Computed values

With RPBE on r²SCAN+rVV10 geometries, we obtain for an MFM capacitor at V = 0 (film: Pca21 ZrO<sub>2</sub> (001), both electrodes: Ti (0001)) (8-cation-plane film, Ti (hcp) strained to match, abrupt contacts, single-domain state, P vs. cubic fluorite) (remark: not checked against measurements; the film became distorted at an interface) an out-of-plane electric field E<sub>z</sub> inside the film (negative if antiparallel to P) of -1.7 MV/cm.
Calculations on a shorted capacitor of wurtzite Ga0.67Sc0.33N (0001) between Zr-ended ZrN(111) electrodes (8 cation planes thick, ordered alloy with zigzag chains of the rarer cation, rock-salt ZrN strained to fit the film, single domain) with PBEsol on r²SCAN+rVV10 geometries (remark: not checked against measurements; an interface reacted; carriers spilled into the film in r2SCAN+rVV10, so barriers and fields reflect a pinned band edge, not the interface) yield an out-of-plane electric field E<sub>z</sub> inside the film (negative if antiparallel to P) of 6.6 MV/cm.
With PBEsol on r²SCAN+rVV10 geometries, we obtain for tetragonal (P4mm) BaTiO<sub>3</sub>(001) sandwiched between short-circuited Pt(001) electrodes (film of 17 cation planes ending in TiO<sub>2</sub>, fcc Pt taking the film's in-plane lattice, abrupt single-domain model, one complete Hf layer replacing the outermost cations at the top interface, top interface at the head of P) (remark: not checked against measurements; a band edge may be pinned at the Fermi level) an out-of-plane electric field E<sub>z</sub> inside the film (negative if antiparallel to P) of 0.5 MV/cm.
With PBEsol on r²SCAN+rVV10 geometries, we obtain for a shorted capacitor of polar (Pca21) Hf0.5Zr0.5O2 (001) between TaC(110) electrodes (8 cation planes thick, ordered alloy, rock-salt TaC strained to fit the film, abrupt single-domain model, polarization counted from cubic fluorite) (remark: not checked against measurements) an out-of-plane electric field E<sub>z</sub> inside the film (negative if antiparallel to P) of -6.3 MV/cm.
With LDA on r²SCAN+rVV10 geometries, we obtain for a Pca2_1 HfO<sub>2</sub>(111) ferroelectric capacitor with Pd(111) electrodes under short-circuit boundary conditions (6 cation layers thick, fcc Pd strained to match the film, abrupt interfaces, single domain, polarization referenced to cubic fluorite) (remark: not checked against measurements) an out-of-plane electric field E<sub>z</sub> inside the film (negative if antiparallel to P) of -1.1 MV/cm.
With PBEsol on r²SCAN+rVV10 geometries, we obtain for a short-circuited metal-insulator-metal stack (metal: Pd(111), insulator: wurtzite Ga<sub>0.67</sub>Sc<sub>0.33</sub>N(0001)) (film: 8 cation layers, single domain, alloy ordering: zigzag minority-cation chains, electrodes: FCC Pd strained to film, interfaces: abrupt) (remark: not checked against measurements) an out-of-plane electric field E<sub>z</sub> inside the film (negative if antiparallel to P) of -0.8 MV/cm.
With r²SCAN+rVV10, we obtain for a shorted capacitor of wurtzite Al0.67Sc0.33N (0001) between Mo(110) electrodes (8 cation planes thick, ordered alloy with zigzag chains of the rarer cation, bcc Mo strained to fit the film, abrupt single-domain model, with Ru in place of the metal of the electrode's first plane at its top interface, polarized away from the top interface) (remark: not checked against measurements; an electrode reconstructed) an out-of-plane electric field E<sub>z</sub> inside the film (negative if antiparallel to P) of -1.3 MV/cm.
With PBEsol on r²SCAN+rVV10 geometries, we obtain for a shorted capacitor of tetragonal (P42/nmc) Hf0.5Zr0.5O2 (100) between RuAl(110) electrodes (8 cation planes thick, ordered alloy, clamped to the polar phase's lattice, pseudocubic indices, fourfold axis in the plane along the polar phase's long axis, CsCl-type RuAl strained to fit the film, abrupt single-domain model) (remark: not checked against measurements) an abs(E<sub>z</sub>) in the film of 0.1 MV/cm.
With RPBE on r²SCAN+rVV10 geometries, we obtain for a shorted capacitor of wurtzite ZnO (0001) between N-ended HfN(111) electrodes (8 cation planes thick, rock-salt HfN strained to fit the film, abrupt single-domain model) (remark: not checked against measurements; an electrode reconstructed; sensitive to the k-mesh; carriers spilled into the film in r2SCAN+rVV10, so barriers and fields reflect a pinned band edge, not the interface) an out-of-plane electric field E<sub>z</sub> inside the film (negative if antiparallel to P) of 4.7 MV/cm.
Calculations on a short-circuited LaNiO<sub>3</sub>(001)/wurtzite GaN(0001)/LaNiO<sub>3</sub>(001) capacitor with NiO<sub>2</sub>-terminated electrodes (d = 8 cation planes, cubic perovskite LaNiO<sub>3</sub> strained onto the film lattice, single-domain state) with LDA on r²SCAN+rVV10 geometries (remark: not checked against measurements; an electrode reconstructed; an interface reacted; sensitive to spin) yield an out-of-plane electric field E<sub>z</sub> inside the film (negative if antiparallel to P) of -0.3 MV/cm.
Calculations on the short-circuited TiN(111)/wz-Al<sub>0.67</sub>Sc<sub>0.33</sub>N(0001)/TiN(111) heterostructure with each electrode terminated by its Ti plane (8 cation planes thick, ordered alloy with zigzag chains of the rarer cation, rock-salt TiN strained to fit the film, abrupt single-domain model, with Al in place of all the outermost cations at its top interface, polarized away from the top interface) with PBEsol on r²SCAN+rVV10 geometries (remark: not checked against measurements; the electrode is strained by up to 5.6%) yield an out-of-plane electric field E<sub>z</sub> inside the film (negative if antiparallel to P) of 6.0 MV/cm.